Within CHGNet 0.3.0 (machine-learned potential), fluorite titanium dioxide in Fm-3m, no. 225 (at 7.5 gigapascals) is found to have an enthalpy relative to the P21/c phase of 203.7 meV atom⁻¹.